First-principles data

OFR2 predicts that In3Al3P4As2 (P3m1) has a calculated widest DOS gap near the Fermi level E_F of 1.111 eV and a calculated occupied-unoccupied gap of 1.111 eV. r2SCAN gives the (100) face of stannite copper cadmium germanium selenide (slab thickness = 11.5 Å) an E_surf of 0.69 J m⁻². BEEF-vdW predicts that Pd_{Cu} in distrontium cuprate (Sr₂CuO₃) (Immm) (1 out of 5) has a DOS within ~0.4 eV of E_F of 0.112 states/eV per atom. HSE06 gives neutral Au_{Zr} in Zr₃Pt₂AuAl₃ intermetallic (P31m) (supercell size: 54 atoms) a DOS within ~0.4 eV of E_F of 0.407 states/eV per atom. r2SCAN predicts that LaPdHg intermetallic (P6̄2m) has an atomic volume of 23.8 Å³/atom. LDA gives manganese monoboride (MnB) (Cmcm) a DOS within ~0.4 eV of E_F of 0.783 states/eV per atom, a spin polarisation in the vicinity of the Fermi level of 29.22 % and a largest single-site spin moment (m_max) of 1.641 μB. PBEsol gives Au substituting for Ag (site 3 of 4) in Ag7Al (Pmmm) (1 in 28) a DOS within ~0.4 eV of E_F of 0.272 states/eV per atom. LDA predicts that a thin (100)-oriented layer of YMn₂GeSi (slab thickness of about 8 Å) has a magnetic moment of 0.75 μB/atom.